Simulation summary

According to r2SCAN+rVV10, the reaction O-H* + ZnCl2 → O-ZnCl* + HCl (first ligand exchange) on β-Ga2O3(010), hydroxylated, terminal OH 5.8 nm⁻², bridging OH 5.8 nm⁻² (1.37 nm² surface cell) has a product-state bond length of the newly formed Zn–O bond of 1.91 Å.
According to r2SCAN+rVV10, the reaction O-ZnEt* + H2O → O-Zn(OH)* + C2H6 (co-reactant's ligand exchange; following O-H* + ZnEt2 → O-ZnEt* + C2H6; the grafted Zn is bonded to one O and one OH of the surface) on OH-covered wurtzite ZnO(0001) with 5.6 bridging OH groups per nm² (1.08 nm² surface cell) (remark: the polar slab has an unscreened field) has a product-state bond length of the newly formed Zn–O bond of 1.95 Å.
According to r2SCAN+rVV10, the reaction Hf-O-H* + ZnEt2 → Hf-O-ZnEt* + C2H6 (next cycle's ligand exchange; following O-H* + HfCl4 → O-HfCl3* + HCl and then O-HfCl3* + H2O → O-HfCl2(OH)* + HCl and then O-HfCl2(OH)* + H2O → O-HfCl(OH)2* + HCl and then O-HfCl(OH)2* + H2O → O-Hf(OH)3* + HCl; the grafted Hf is bonded to one O and one OH of the surface) on α-cristobalite SiO2(101) with 4.9 single Si-OH groups per nm² (1.63 nm² surface cell) has a product-state bond length of the newly formed Zn–O bond of 1.84 Å.
According to r2SCAN+rVV10, the reaction O-H* + ZnEt2 → O-ZnEt* + C2H6 (first ligand exchange) on hydroxylated α-Al2O3(0001) with 15.3 bridging OH/nm² (1.37 nm² surface cell) has a product-state bond length of the newly formed Zn–O bond of 1.85 Å.